| Compound | Space group | Method | Calculated band gap [eV] |
|---|---|---|---|
| HfTiPdCu | P4mm | HISS | 0.0 |
| K3Cu3P2 | R-3m | LC-ωPBE+SOC | 6.2 |